r2SCAN+rVV10 predicts that the band of the O-H stretch of OH bonded to Si (one mode per cell) at the reacting site after the step H2O(g) → OH* + H* (at the two atoms of one dimer (bare Si and bare Si)) on clean Si(001)-2×1 (2.4 nm² cell) (remark: the product may have lower forms) has a harm. freq. of 3795 cm-1, a Morse estimate of the anharmonic vibrational wave number of 3605 cm-1 and a harmonic frequency with H replaced by D of 2763 cm-1.
r2SCAN+rVV10 gives the band of the antisymmetric C-H stretch of CH3 bonded to Si (4 modes per cell) at the reacting site after the step O-H* + SiMe3(NMe2) → O-SiMe2(NMe2)* + CH4 on amorphous SiO2 with 4.1 OH per nm² (1.5 nm² cell) (remark: such values missed their lab check in r2SCAN+rVV10; one small patch, and a learned potential made the glass; noisy force constants; the product may have lower forms) a mean harmonic wavenumber weighted by IR intensity of 3111 cm-1, a Morse estimate of the anharmonic vibrational wave number of 2984 cm-1 and a harmonic frequency with H replaced by D of 2301 cm-1.